Simulation summary

- Ru3Al2Si (P4/mmm): SevenNet-0 (machine-learned potential) elastic constant C44 62.07 GPa, Poisson's ratio (Hill average) 0.365, longitudinal speed of sound in a polycrystal 6.056 km/s, transverse speed of sound in a polycrystal 2.790 km/s, elastic Debye temperature 395.8 K
- SrPdSiGe2 (Fmm2): WC density of states within about 0.4 eV of the Fermi level 0.340 states/eV per atom
- orthorhombic AcAg₂BS₄ (I222), -2.4% [100] uniaxial strain: HSE06 hybrid DFT volume 20.0 Å³/atom
- trigonal S₂Se₄Ti₃ (P3m1), +1% biaxial (0001) strain at constant perpendicular cell length: rVV10 (remark: without LO-TO splitting) highest zone-center phonon frequency 329 cm-1
- SrGeP2O8 (C2/m), +1% uniaxial strain along [010]: HSE06+BSE binding energy of the lowest direct exciton 1.222 eV, refractive index at 589 nm with excitons 1.748
- cubic AgNaSe (F4̄3m): HSE06 hybrid DFT mean electron effective mass 0.12 m_e
- triclinic B₂BaSe₆Si (P1): r2SCAN meta-GGA lowest optical phonon at the zone centre (negative if imaginary) 60.50 cm⁻¹
- tetragonal Co₂LaSiSn (I4mm): PET-OMat-S (machine-learned potential) shear modulus (Hill average) 48.51 GPa, Young's modulus (Hill average) 124.5 GPa, elastic constant C11 163.1 GPa, elastic constant C12 55.28 GPa, elastic constant C13 79.49 GPa, elastic constant C33 112.6 GPa
- ε-indium sulphide, +1% equibiaxial strain in (101̄0): r2SCAN meta-GGA calculated smallest direct gap 1.105 eV; vs experimental value: unstrained In2S3 (β, tetragonal, spinel type, I41/amd): smallest direct gap 2.03 eV
- CdMgS2 (Pmn21), +1.2% uniaxial strain along [001]: r²SCANh calculated smallest direct gap 3.072 eV
- cubic Al₄CuRh₃ (Im3̄m): DFT (PBEsol) density of states within about 0.4 eV of the Fermi level 0.428 states/eV per atom, shear modulus (Hill average) 46.21 GPa, Young's modulus (Hill average) 128.3 GPa, highest zone-centre vibration of the computed cell 338.8 cm⁻¹, Poisson's ratio (Hill average) 0.388
- tetragonal AlSc₂Zn (P4/mmm), +1% equibiaxial strain in (110): AM05 density of states within about 0.2 eV of the Fermi level 0.652 states/eV per atom, mean Fermi velocity 3.451 10⁵ m/s